DFT results

At the PBEsol on r²SCAN geometries level, Cu monovacancy in a-Cu$_{50}$Ta$_{50}$ (averaged over sites) (remark: not checked against measurements; a learned potential made the glass; only 2 sites gave a value; sites were chosen for an easy hop of the host's atom) shows a vacancy migration barrier via a neighboring Cu atom of 0.73 eV.